Calculated properties

crystal; symmetry; case; theory; remark; isotropic ²⁹Si hyperfine coupling a [MHz]; axial ²⁹Si hyperfine coupling b (A∥ = a + 2b) [MHz]
4H-silicon carbide; -; F–Mg defect pair (F_C–Mg_Si), 4H polytype, charge 0, spin 1/2, on the hexagonal site of C and the quasi-cubic site of Si, about C1 symmetry, nucleus: Si with 4 C at 1.87 to 1.89 Å, 2.92 Å from the atom with the most spin; DD-PBE0 on HSE06 geometries; "this charge is never the stable one; the isotropic part lacks core polarization"; -28.1; -2.41
diamond cubic silicon; Fd-3m, No. 227; Ge–Te defect pair (Ge_Si–Te_Si), charge +1, spin 1/2, about C3v symmetry, nucleus: Si with 4 Si at 2.35 to 2.36 Å, 3.61 Å from the atom with the most spin, mean of 3 alike; DD-PBE0 on HSE06 geometries; "probably depends on the cell's size; sensitive to the k-mesh; the isotropic part lacks core polarization"; -5.13; 0.21